Simulation summary

crystal; space group; method; remark; top zone-centre optical mode [cm-1]
C₆H₈MnO₄; C2/c; r2SCAN+rVV10; without LO-TO splitting; 3102